Simulation summary

- Mg<sub>4</sub>Se<sub>3</sub>Te (Pmn2<sub>1</sub>): r2SCAN+rVV10 shear elastic modulus 16 GPa, modulus of elasticity 42 GPa
- Hf2Se (P63/mmc): r²SCAN shear elastic modulus 74 GPa, modulus of elasticity 185 GPa
- alpha-AlCe<sub>3</sub>: r²SCAN shear elastic modulus 23 GPa, modulus of elasticity 57 GPa
- HfPdCu (I4mm): r²SCAN shear elastic modulus 63 GPa, modulus of elasticity 168 GPa
- Al<sub>2</sub>CaGe<sub>2</sub> (P-3m1): r²SCAN shear elastic modulus 48 GPa, modulus of elasticity 115 GPa
- GeP<sub>4</sub>SnZn<sub>2</sub> (I-4): r²SCAN shear elastic modulus 49 GPa, modulus of elasticity 121 GPa
- ErCrF6 (P312): r2SCAN+U shear elastic modulus 31 GPa, modulus of elasticity 78 GPa
- LuO<sub>3</sub>Y (Pnma): r²SCAN shear elastic modulus 73 GPa, modulus of elasticity 190 GPa
- ReAl31Sb8As24 (R3m): r2SCAN+rVV10 shear elastic modulus 40 GPa, modulus of elasticity 101 GPa
- NiO<sub>4</sub>Ta (I4<sub>1</sub>md): r²SCAN shear elastic modulus 95 GPa, modulus of elasticity 246 GPa
- Mo<sub>7</sub>O<sub>56</sub>P<sub>16</sub>Sn (P-1): r2SCAN+U shear elastic modulus 45 GPa, modulus of elasticity 109 GPa
- B<sub>2</sub>FeMo<sub>2</sub> (P4/mbm): r²SCAN shear elastic modulus 187 GPa, modulus of elasticity 461 GPa
- anti-bixbyite Mg<sub>3</sub>N<sub>2</sub>: r²SCAN shear elastic modulus 86 GPa, modulus of elasticity 207 GPa
- CaIn<sub>2</sub>S<sub>4</sub> (Pnma): r2SCAN+rVV10 shear elastic modulus 33 GPa, modulus of elasticity 87 GPa
- Au<sub>2</sub>CdSn (P2<sub>1</sub>/m): r²SCAN shear elastic modulus 12 GPa, modulus of elasticity 35 GPa
- CaCu9Ga2 (I41/amd): r²SCAN shear elastic modulus 36 GPa, modulus of elasticity 99 GPa
- C<sub>16</sub>Nb<sub>8</sub>SnTi<sub>7</sub> (P-1): r²SCAN shear elastic modulus 194 GPa, modulus of elasticity 472 GPa
- Heusler GeLiPd<sub>2</sub>: r²SCAN shear elastic modulus 35 GPa, modulus of elasticity 96 GPa
- GeTe<sub>5</sub>Tl<sub>2</sub> (P4/mbm): r2SCAN+rVV10 shear elastic modulus 13 GPa, modulus of elasticity 32 GPa
- Th3Pt4Zn4 (Immm): r2SCAN+rVV10 shear elastic modulus 23 GPa, modulus of elasticity 65 GPa
- SmMn6Sn6 (P6/mmm): r²SCAN shear elastic modulus 47 GPa, modulus of elasticity 114 GPa
- CsHg<sub>2</sub> (Imma): r2SCAN+rVV10 shear elastic modulus 6 GPa, modulus of elasticity 16 GPa
- Pt<sub>3</sub>Ta (Pmmn): r2SCAN+rVV10 shear elastic modulus 102 GPa, modulus of elasticity 274 GPa
- CuTiW (P4/nmm): r²SCAN shear elastic modulus 90 GPa, modulus of elasticity 234 GPa
- BrCa<sub>2</sub>H<sub>3</sub> (P-3m1): r²SCAN shear elastic modulus 29 GPa, modulus of elasticity 72 GPa
- SrZn<sub>5</sub> (Pnma): r²SCAN shear elastic modulus 35 GPa, modulus of elasticity 89 GPa
- AgCuF<sub>3</sub> (P2<sub>1</sub>/c): r2SCAN+U+rVV10 shear elastic modulus 18 GPa, modulus of elasticity 52 GPa
- Mg<sub>2</sub>SSe (R3m): r2SCAN+rVV10 shear elastic modulus 19 GPa, modulus of elasticity 51 GPa
- Si<sub>2</sub>Th (I4<sub>1</sub>/amd): GGA-PBEsol shear elastic modulus 49 GPa, modulus of elasticity 129 GPa
- eta-CMo<sub>4</sub>Ni<sub>2</sub>: r²SCAN shear elastic modulus 134 GPa, modulus of elasticity 348 GPa
- GeMgRu (P4/nmm): r2SCAN+rVV10 shear elastic modulus 54 GPa, modulus of elasticity 139 GPa
- Mg3Ag6Ga (P21/m): r²SCAN shear elastic modulus 19 GPa, modulus of elasticity 53 GPa